Computed values

crystal	space group	system	functional	Be Bader charge [e]	atomic magnetic moment of beryllium [Bohr magnetons]	relaxation volume [Å3]	closest Be-N contact [angstrom]
MoN	Pnma	interstitial Be	r²SCAN	1.61	0	6.6	1.65